{"formula": "Ba₃ScTi₂O₈", "sg": "P3̄m1, #164", "xc": "r²SCAN+U", "magnetic moment per atom [μ_B/atom]": 0.07}
{"formula": "MnSc₂NpO₈", "sg": "Cmmm, #65", "xc": "r²SCAN+U", "magnetic moment per atom [μ_B/atom]": 0.00}
{"formula": "RbMnRuCl₆", "sg": "P312, #149", "xc": "r²SCAN+U+rVV10", "magnetic moment per atom [μ_B/atom]": 0.44}
{"formula": "K₂MnBr₄", "sg": "P2₁/m, #11", "xc": "r²SCAN+U+rVV10", "magnetic moment per atom [μ_B/atom]": 0.00}
{"formula": "Sr₂ZnRhO₆", "sg": "P2₁/c, #14", "xc": "r2SCAN", "magnetic moment per atom [μ_B/atom]": 0.00}
{"formula": "CaAuF₄", "sg": "I4/mcm, #140", "xc": "r2SCAN", "magnetic moment per atom [μ_B/atom]": 0.00}
{"formula": "AcRhTcO₆", "sg": "P312, #149", "xc": "r2SCAN", "magnetic moment per atom [μ_B/atom]": 0.00}
{"formula": "KCoVSe₃", "sg": "P2₁/m, #11", "xc": "r2SCAN", "magnetic moment per atom [μ_B/atom]": 0.00}
{"formula": "KTl2TcBr8", "sg": "P2/m", "xc": "r²SCAN+rVV10", "magnetic moment per atom [μ_B/atom]": 0.17}
{"formula": "CrFe₂Rh₉", "sg": "P4/mmm, #123", "xc": "r2SCAN", "magnetic moment per atom [μ_B/atom]": 0.56}
{"formula": "CoPd₂Al₃", "sg": "P4/mmm, #123", "xc": "r2SCAN", "magnetic moment per atom [μ_B/atom]": 0.00}
{"formula": "TaFeAl", "sg": "Amm2, #38", "xc": "r2SCAN", "magnetic moment per atom [μ_B/atom]": 0.32}